Computed values

At the DFT-PBEsol level, the As interstitial in c-BP (charge +1) (remark: from a small supercell, whose images affect the defect strongly) shows an interatomic distance r_As–P (2nd nearest P) of 2.42 Å, a k_stretch(As–P) for the 2nd closest P atom to As of 6.9 eV/Å², an interatomic distance r(As–P) to the 3rd through 4th closest P atoms of 2.59 Å and a radial force constant per pair for the 3rd to 4th shortest As–P distances of 3.9 eV/Å².